Task: estimate the PET-OMAD-S (machine-learned potential) result for Hf3VC2N2 in P3m1.
Answer: frequency of the lowest Γ-point optical mode (negative values denote imaginary frequencies) 57.65 cm^-1

Task: estimate the PBEsol result for an ultrathin sheet of HfSiTe (biaxially strained in plane by +1%).
Answer: frequency of the lowest Γ-point optical mode (negative values denote imaginary frequencies) 59.20 cm^-1